Simulation summary

* ordered Mg0.5Cd0.5Te (I-42d, #122): PBEsol C33 49.26 GPa, C44 17.77 GPa, Poisson's ratio (Hill) 0.352, polycrystalline longitudinal elastic wave velocity v_l 3.390 km s⁻¹, shear sound speed (polycrystalline) 1.621 km s⁻¹, Debye temperature from elastic wave velocities 167.9 K
* V2MoO6 (P42/mnm, #136): PBEsol C33 438.3 GPa, C44 136.2 GPa, Poisson's ratio (Hill) 0.293
* Li2TeF6 (P312, #149): PBEsol C33 53.58 GPa, C44 14.11 GPa, Poisson's ratio (Hill) 0.328, polycrystalline longitudinal elastic wave velocity v_l 3.872 km s⁻¹, shear sound speed (polycrystalline) 1.961 km s⁻¹, Debye temperature from elastic wave velocities 285.3 K
* Ba2Mg6Sn3 (P-62m, #189): PBEsol C33 77.10 GPa, C44 26.11 GPa, Poisson's ratio (Hill) 0.215, polycrystalline longitudinal elastic wave velocity v_l 4.170 km s⁻¹, shear sound speed (polycrystalline) 2.513 km s⁻¹, Debye temperature from elastic wave velocities 269.7 K
* Rh4Cu (I4/m, #87): PBEsol C33 390.4 GPa, C44 167.0 GPa, Poisson's ratio (Hill) 0.288, polycrystalline longitudinal elastic wave velocity v_l 6.072 km s⁻¹, shear sound speed (polycrystalline) 3.313 km s⁻¹, Debye temperature from elastic wave velocities 466.1 K
* Zr4N3 (I4/mmm, #139): PBEsol C33 391.0 GPa, C44 120.4 GPa, Poisson's ratio (Hill) 0.295, polycrystalline longitudinal elastic wave velocity v_l 7.119 km s⁻¹, shear sound speed (polycrystalline) 3.841 km s⁻¹, Debye temperature from elastic wave velocities 535.6 K
* Ni2Cu7 (P-62m, #189): PBEsol C33 302.4 GPa, C44 23.96 GPa, Poisson's ratio (Hill) 0.374
* BaAg4Sb2 (P42/mnm, #136): PBEsol C33 114.0 GPa, C44 27.18 GPa, Poisson's ratio (Hill) 0.364
* Y8C3N (R-3m, #166): PBEsol C33 115.6 GPa, C44 13.93 GPa, Poisson's ratio (Hill) 0.304
* Nb5SiAs2 (I4/mcm, #140): PBEsol C33 293.3 GPa, C44 97.08 GPa, Poisson's ratio (Hill) 0.276, polycrystalline longitudinal elastic wave velocity v_l 6.429 km s⁻¹, shear sound speed (polycrystalline) 3.577 km s⁻¹, Debye temperature from elastic wave velocities 471.3 K
* Ti4TaAl5 (P4/mmm): PBEsol C33 187.8 GPa, C44 120.8 GPa, Poisson's ratio (Hill) 0.257, polycrystalline longitudinal elastic wave velocity v_l 6.572 km s⁻¹, shear sound speed (polycrystalline) 3.757 km s⁻¹, Debye temperature from elastic wave velocities 494.4 K
* SrScPt2Zn (I-4m2, #119): PBEsol C33 159.0 GPa, C44 30.41 GPa, Poisson's ratio (Hill) 0.354, polycrystalline longitudinal elastic wave velocity v_l 3.775 km s⁻¹, shear sound speed (polycrystalline) 1.795 km s⁻¹, Debye temperature from elastic wave velocities 219.0 K
* TiNbMn4 (P-3m1, #164): PBEsol C33 382.5 GPa, C44 68.08 GPa, highest phonon frequency at q = 0 for the cell used in the calculation 351.5 cm^-1, Poisson's ratio (Hill) 0.375, polycrystalline longitudinal elastic wave velocity v_l 6.554 km s⁻¹, shear sound speed (polycrystalline) 2.927 km s⁻¹
* TaGeSb (P4/nmm, #129): PBEsol C33 291.6 GPa, C44 89.76 GPa, Poisson's ratio (Hill) 0.238, polycrystalline longitudinal elastic wave velocity v_l 4.832 km s⁻¹, shear sound speed (polycrystalline) 2.833 km s⁻¹, Debye temperature from elastic wave velocities 352.3 K
* ScRuNiSi2 (I-4m2, #119): PBEsol C33 301.8 GPa, C44 81.27 GPa, Poisson's ratio (Hill) 0.289, polycrystalline longitudinal elastic wave velocity v_l 6.860 km s⁻¹, shear sound speed (polycrystalline) 3.739 km s⁻¹, Debye temperature from elastic wave velocities 510.1 K
* Nb2W5 (R-3m, #166): PBEsol C33 423.4 GPa, C44 137.4 GPa, Poisson's ratio (Hill) 0.304, polycrystalline longitudinal elastic wave velocity v_l 5.253 km s⁻¹, shear sound speed (polycrystalline) 2.787 km s⁻¹, Debye temperature from elastic wave velocities 367.0 K
* Ca2ZrPt3Ge4 (P-4m2, #115): HSE06 C33 166.3 GPa, C44 40.08 GPa, Poisson's ratio (Hill) 0.355
* Ta4Nb3N7 (P-6m2, #187): PBEsol C33 843.2 GPa, C44 246.4 GPa, Poisson's ratio (Hill) 0.204
* Mn2NiO8 (P-3, #147): rVV10 C33 36.73 GPa, C44 22.30 GPa, largest local magnetic moment (spin contribution) 1.299 μB, Poisson's ratio (Hill) 0.175
* TaFeGe (P-62m, #189): PBEsol C33 347.4 GPa, C44 127.0 GPa, Poisson's ratio (Hill) 0.305, polycrystalline longitudinal elastic wave velocity v_l 5.509 km s⁻¹, shear sound speed (polycrystalline) 2.920 km s⁻¹, Debye temperature from elastic wave velocities 405.9 K
* VCr7 (I4/mmm): PBEsol C33 520.1 GPa, C44 97.53 GPa, Poisson's ratio (Hill) 0.300, polycrystalline longitudinal elastic wave velocity v_l 7.611 km s⁻¹, shear sound speed (polycrystalline) 4.071 km s⁻¹, Debye temperature from elastic wave velocities 602.7 K
* Ru4Pt3 (I4/mmm, #139): PBEsol C33 493.5 GPa, C44 165.9 GPa, Poisson's ratio (Hill) 0.273, polycrystalline longitudinal elastic wave velocity v_l 5.683 km s⁻¹, shear sound speed (polycrystalline) 3.177 km s⁻¹, Debye temperature from elastic wave velocities 436.3 K
* BaSc2As2 (I4/mmm): PBEsol C33 63.92 GPa, C44 23.63 GPa, Poisson's ratio (Hill) 0.267, polycrystalline longitudinal elastic wave velocity v_l 4.008 km s⁻¹, shear sound speed (polycrystalline) 2.258 km s⁻¹, Debye temperature from elastic wave velocities 253.3 K
* Rb2LiCoCl6 (P-3m1): PBEsol C33 33.26 GPa, C44 2.72 GPa, Poisson's ratio (Hill) 0.282, polycrystalline longitudinal elastic wave velocity v_l 2.702 km s⁻¹, shear sound speed (polycrystalline) 1.490 km s⁻¹, Debye temperature from elastic wave velocities 171.2 K